First-principles data

With rev-vdW-DF2, we obtain for CH₃C(N)NC(CH₂)CO adsorbed on the Cu(111) surface a shortest bond from adsorbate C to surface Cu of 1.97 Å, a shortest bond from adsorbate O to surface Cu of 2.15 Å, a shortest bond from adsorbate N to surface Cu of 1.95 Å, a longest C-C bond length within the adsorbate of 1.52 Å, a C-O bond length within the adsorbate of 1.25 Å and a longest C-N bond length within the adsorbate of 1.35 Å.
With r2SCAN+rVV10, we obtain for CO adsorbate on a clean Cu₂O(111) substrate (coverage 0.81 per nm², intact) (remark: distant slab atoms move, so it may depend on the cell's size; the surface is metastable, as it has a lower form) a shortest bond from adsorbate C to surface Cu of 1.78 Å and a largest change in C-O bond length on adsorption of 0.008 Å.